* TiSiN2F (R3m, rhombohedral): r²SCAN+rVV10 minimum ħω_p over polarizations 0.13 eV, solar absorptance α_s (flat surface) 68 %, quasi-static Q_LSPR (−ε_1/ε_2) at 633 nm 0.00, reflectivity R(λ = 633 nm) 6 %
* Pt2GaAl2 (P-3m1, trigonal), wavelength: 633, thickness: 10: DFT (PBE) minimum ħω_p over polarizations 3.88 eV, reflectivity R(λ = 633 nm) 54 %, quasi-static Q_LSPR (−ε_1/ε_2) at 633 nm 0.00, color coordinate L* 78, color coordinate a* -1, CIELAB b* 6